Calculated properties

| compound | symmetry | case | method | remark | surface energy σ [J m-2] |
|---|---|---|---|---|---|
| KHBr₂ | I4/mcm | (100) facet, 14.5 Å film | LDA | doubtful: it includes the strain energy of another functional's geometry | 0.23 |
| VW2 | I4/mmm | (001) surface, 13.9 Å film | HSE | doubtful: it includes the strain energy of another functional's geometry | 4.66 |
| WMo | P4/nmm | (100) facet, 11.1 Å film | HSE12s | doubtful: it includes the strain energy of another functional's geometry | 3.60 |
| Cu₂HfP₂ | P-3m1 | (10-11) facet, 8.6 Å film | r²SCAN+SOC | doubtful: it includes the strain energy of another functional's geometry | 1.77 |
| Ti₄Ru | R-3m | (11-20) facet, 6.6 Å film | HSE | doubtful: it includes the strain energy of another functional's geometry | 2.39 |
| cadmium cyanamide | R-3m | (11-20) facet, 12.3 Å film | GGA-PBEsol | - | 0.48 |
| Mg₂Cu | Fddd | (010) facet, 8.9 Å film | GGA-PBEsol | - | 1.09 |
| Sc₄TiN₄ | I4/m | (100) facet, 13.9 Å film | r²SCAN | - | 1.97 |
| K₂AlF₆ | P-3m1 | (11-20) facet, 11.2 Å film | PET-MAD-S 1.6 (machine-learned potential) | - | 0.41 |
| TiMnPtAl | F-43m | (110) surface, 4.2 Å film | r²SCAN | doubtful | 1.64 |
| Rh₃Co₄ | R-3m | (11-20) facet, 6.5 Å film | r²SCAN+rVV10 | - | 2.66 |
| YRh₂Ga₂ | P4/nmm | (100) facet, 8.4 Å film | LDA | doubtful: it includes the strain energy of another functional's geometry | 1.68 |